Computed values

| Formula | Symmetry | Theory | Result |
|---|---|---|---|
| Sr2NiP (strontium nickel phosphide) | #160 | r²SCAN+rVV10 | number of electrons in occupied 3d states per Ni atom 9.1; centre of gravity of the occupied Ni 3d states with respect to the Fermi energy -1.71 eV; number of electrons in occupied 3p states per P atom 4.5; centre of gravity of the occupied P 3p states with respect to the Fermi energy -3.37 eV |
| Mn3Ni | Pmmn | r²SCAN | ⟨q_Bader⟩(Mn) 0.26 e; ⟨q_Bader⟩(Ni) -0.78 e |
| As1 La1 N1 Zn1 | #186 | r²SCAN | 5d-projected local density of states at the Fermi level per eV per lanthanum atom 0.21; 4f-projected local density of states at the Fermi level per eV per lanthanum atom 0.12; 3d-projected local density of states at the Fermi level per eV per zinc atom 0.11; 4s-projected local density of states at the Fermi level per eV per arsenic atom 0.008; 4p-projected local density of states at the Fermi level per eV per arsenic atom 1.58; 2p-projected local density of states at the Fermi level per eV per nitrogen atom 1.16 |
| La2Bi7O14 | P1 | r²SCAN+rVV10 | number of electrons in occupied 6p states per Bi atom 1.5; occupied Bi 6p band center relative to the valence band maximum -3.46 eV; number of electrons in occupied 2p states per O atom 4.9; occupied O 2p band center relative to the valence band maximum -2.37 eV |
| Yb5Fe4Al17Si6 | P4/mmm | r²SCAN | computed fundamental gap including spin–orbit effects 0.00 eV |
| Tl2U2Se5 (thallium uranium selenide) | #64 | r²SCAN+rVV10 | ⟨q_Bader⟩(Tl) 0.58 e; ⟨q_Bader⟩(U) 1.92 e; ⟨q_Bader⟩(Se) -1.00 e |
| Hf3Ni4Sb4 (hafnium nickel antimonide) | #121 | r²SCAN | nickel electric field gradient (Vzz) -2.50 ×10²¹ V/m²; electric field gradient asymmetry η at the nickel nucleus 0.09; magnitude of the Ni quadrupole coupling constant 9.78 MHz; max. NQR freq. (Ni) 4.89 MHz |
| Ba3Th2PuN6 (barium thorium plutonium nitride) | #12 | r²SCAN | total DOS at the Fermi energy calculated with SOC 0.04 per eV per atom |